Calculated properties

rVV10 gives a 2D slab of F4 Zr1 (space group Ccce, No. 68) (N = 2 layers) (remark: doubtful) a hole mass (harmonic mean over directions) of 2.499 m_e. DFT (r2SCAN) predicts that O8 Sn1 Ti3 (space group Immm, No. 71) has a hole mass (harmonic mean over directions) of 1.946 m_e and an energy of mixing from SnO2 and TiO2 in the P42/mnm structure of 26.30 meV/atom. DFT (r2SCAN) gives In4 S3 Te1 (space group Pm, No. 6) a hole mass (harmonic mean over directions) of 0.713 m_e, a shear modulus (Hill average) of 17.05 GPa, a Young's modulus (Hill average) of 41.00 GPa, a highest zone-centre vibration of the computed cell of 317.9 cm⁻¹, a Poisson's ratio (Hill average) of 0.202 and a longitudinal speed of sound in a polycrystal of 2.965 km/s. DFT-PBEsol predicts that MgZn4S4Te (space group R3m) has a hole mass (harmonic mean over directions) of 0.280 m_e, a shear modulus (Hill average) of 27.08 GPa, a Young's modulus (Hill average) of 71.43 GPa, an elastic constant C11 of 105.8 GPa and an elastic constant C12 of 49.36 GPa. DFT-PBEsol gives hexagonal SrNiO3 (space group P63/mmc) a hole mass (harmonic mean over directions) of 3.223 m_e. LAK predicts that O6 Sb1 Y3 (space group R-3, No. 148) (remark: doubtful) has a hole mass (harmonic mean over directions) of 2.162 m_e. DFT (LDA) predicts that LiTl2GaF6 (space group P-3m1) has a hole mass (harmonic mean over directions) of 1.458 m_e. DFT (LDA) predicts that a 2D slab of Be1 Cl6 Sb1 Tl1 (space group P3, No. 143) (layer number N = 1) has a hole mass (harmonic mean over directions) of 2.425 m_e.